Calculated properties

r2SCAN run on Cd2SeTe in P4/nmm, (100) surface, 4.2 Å film finished: mean distance to the nearest neighbour = 2.687 Å, distance between the film's outermost nuclei = 2.813 Å, shortest distance between two atoms = 2.603 Å
HSE06 run on CsK2AsO4 in I-42m, (1 0 0) face, 6.4 Å thin film finished: mean distance to the nearest neighbour = 2.057 Å, distance between the film's outermost nuclei = 5.095 Å, shortest distance between two atoms = 1.676 Å
r2SCAN run on strontium sulphite in P2_1/m, (0 1 0) face, 10.5 Å thin film finished: mean distance to the nearest neighbour = 1.729 Å, distance between the film's outermost nuclei = 10.12 Å, shortest distance between two atoms = 1.504 Å
r2SCAN run on Cu4Al in P2_1/m, (0 1 0) face, 8.3 Å thin film finished: mean distance to the nearest neighbour = 2.535 Å, distance between the film's outermost nuclei = 6.420 Å, shortest distance between two atoms = 2.527 Å
r2SCAN run on Mg3Pd2Ag3 in P-62m, (10-10) face, 6.3 Å thin film finished: mean distance to the nearest neighbour = 2.715 Å, distance between the film's outermost nuclei = 4.767 Å, shortest distance between two atoms = 2.639 Å
r2SCAN run on Pb2CdSe2Te in Immm, (0 1 0) face, 12.1 Å thin film finished: mean distance to the nearest neighbour = 2.862 Å, distance between the film's outermost nuclei = 9.934 Å, shortest distance between two atoms = 2.797 Å
PBEsol run on Mg5Zr4, (101) film, about 8 Å thick ({103} on the underlying tetragonal axes), with Cd for the outermost Mg finished: mean distance to the nearest neighbour = 2.914 Å, height between the outermost atoms = 5.417 Å, distance from a replaced site to the nearest atom of the rest of the film = 2.929 Å
r2SCAN run on Sr2NiCu in P6_3/mmc, (10-10) face, 10.8 Å thin film finished: mean distance to the nearest neighbour = 2.698 Å, distance between the film's outermost nuclei = 9.497 Å, shortest distance between two atoms = 2.331 Å
r2SCAN run on Ti5Ni3 in P4/mmm, (1 1 0) face, 8.4 Å thin film finished: mean distance to the nearest neighbour = 2.431 Å, distance between the film's outermost nuclei = 6.788 Å, shortest distance between two atoms = 2.365 Å
r2SCAN run on Sc5GaTe4 in I4/m, (1 0 0) face, 9.1 Å thin film finished: mean distance to the nearest neighbour = 2.769 Å, distance between the film's outermost nuclei = 8.722 Å, shortest distance between two atoms = 2.679 Å
r2SCAN run on PdAsO4 in I4_1md, (1 1 0) face, 4.6 Å thin film finished: mean distance to the nearest neighbour = 1.794 Å, distance between the film's outermost nuclei = 4.128 Å, shortest distance between two atoms = 1.717 Å
HSE06+D3 run on YAsS4 in P-1, 2D form, 1L finished: mean distance to the nearest neighbour = 2.248 Å, height between the outermost atoms = 5.310 Å, lattice constant a = 6.562 Å, lattice constant b = 6.657 Å